First-principles data

1. fluorinated monoclinic HfO2(-111), with 18.3 F per nm², after adding 6.1 HF per nm², one impact of a neutral 25 eV Ar atom, incident along the normal, on a line that passes 1.12 Å from H 2.2 Å below the top and 0.58 Å from O 2.9 Å below the top, slab at 0 K: r2SCAN molecular dynamics (remark: not checked against measurements; one trajectory, not a mean) exit angle of the reflected Ar (from the normal) 36 degrees, scattering angle of the reflected Ar (from its incident direction) 144 degrees